Computed values

r²SCAN+U predicts that La7Ni8InO16(O2)8 (space group P1, No. 1) (remark: the magnetic order is undecided) has a total magnetic moment per atom of 0.08 μ_B/atom.
DFT-r2SCAN predicts that Ti4P2N3 (space group P63/mmc, No. 194) has a total magnetic moment per atom of 0.00 μ_B/atom.